First-principles data

formula, case, method, remark, binding energy to a neighbouring Ni vacancy (positive if they attract) [eV]
Li-for-Ni substitution in amorphous Ni50Ta50, avg. over sites, PBEsol on r2SCAN geometries, not checked against measurements; a learned potential made the glass; only 2 sites gave a value; sites were chosen for an easy hop of the host's atom, -0.22
Au-for-Ni substitution in amorphous Ni55W45, avg. over sites, PBEsol on r2SCAN geometries, not checked against measurements; a learned potential made the glass; only 1 site gave a value; sites were chosen for an easy hop of the host's atom, -0.15